First-principles data

r²SCAN+rVV10 run on clean 2×1-reconstructed Si(001) surface, band of the symmetric C-H stretch of CH3 bonded to Si (one mode per cell) at the reacting site after the step SiH3CH3(g) → SiH2CH3* + H* (at the two atoms of one dimer (bare Si and bare Si)), in-plane cell area of 2.4 nm² (remark: the product may have lower forms) finished: harm. freq. = 3019 cm-1, anharmonic vibrational frequency in the Morse approximation = 2892 cm-1, harmonic freq. (deuterated, H → D) = 2167 cm-1